First-principles data

| Crystal | Symmetry | Case | Functional | Result |
|---|---|---|---|---|
| YCoGa5 | P4/mmm | +1.5% biaxial strain in the (001) plane | PBE | lattice strain Δd/d_0 of the (001) planes -0.854 % |
| BaSrHf2O6 | Fm-3m | - | HSE06@PBE | theoretical bandgap 5.4 eV |